At the r2SCAN level, Cs6AgAu3I2 (space group C2) shows an E_form of -0.75 eV atom⁻¹.
According to optB86b-vdW, BaCo2N2 (space group I4/mcm) has an electronic density of states near the Fermi level (within about 0.4 eV) of 0.296 states/eV per atom.